Computed values

Rb2TlIrO4 (space group I-4m2); r2SCAN; calculated band gap 0.2 eV
Ba$_{4}$Pd$_{3}$ThO$_{12}$ (space group No. 166); r2SCAN; calculated band gap 2.2 eV
NiCoSe$_{6}$ (space group No. 2); HSE06; calculated band gap 0.0 eV
Cs$_{2}$RbTlF$_{4}$ (space group No. 10); HSE06; calculated band gap 5.3 eV
Sn2SiS4 (space group P21/c); HSE06; calculated band gap 2.6 eV; vs experimental value: band gap = 2.0 eV (monoclinic)
BaInF5 (space group Immm); HSE06; calculated band gap 7.2 eV
Ba$_{2}$ZnBi$_{2}$ (space group No. 72); r2SCAN+rVV10; calculated band gap 0.4 eV
Mg4Pd2Sn3 (space group C2/m); HSE06; calculated band gap 0.0 eV
AgTiMoO6 (space group P1); HSE06; calculated band gap 1.8 eV
Ba$_{2}$InSbS$_{5}$ (space group No. 36); HSE06; calculated band gap 1.9 eV
RbGaH$_{2}$AsO$_{4}$F$_{3}$ (space group No. 15); HSE06; calculated band gap 6.6 eV
BaF$_{3}$ (space group No. 11); HSE06; calculated band gap 3.4 eV
Mg$_{2}$Ni$_{2}$RhO$_{6}$ (space group No. 12); HSE06; calculated band gap 0.7 eV
La$_{5}$MgIr$_{3}$O$_{16}$ (space group No. 2); HSE06; calculated band gap 1.2 eV
calcium pyrotantalate (space group No. 4); HSE06; calculated band gap 4.9 eV
BaSr3Cu8(BO3)8 (space group P222); HSE06; calculated band gap 3.8 eV
C$_{18}$H$_{14}$F$_{4}$I$_{2}$N$_{2}$S$_{2}$ (space group No. 2); HSE06; calculated band gap 4.4 eV
V2Mn12P7 (space group P-6); r2SCAN; calculated band gap 0.0 eV
Na2MgRh2O6 (space group C2/m); HSE06; calculated band gap 0.9 eV
Ti$_{2}$Ni$_{3}$Sn$_{2}$ (space group No. 160); HSE06; calculated band gap 0.0 eV
Hf$_{6}$Co$_{2}$Ir (space group No. 71); r2SCAN; calculated band gap 0.0 eV
La2PdPtO6 (space group C2/m); r2SCAN; calculated band gap 1.0 eV
La$_{6}$IrPt$_{3}$ (space group No. 14); r2SCAN; calculated band gap 0.0 eV
Li2Zr2Ir2SnGe (space group P-4m2); r2SCAN; calculated band gap 1.7 eV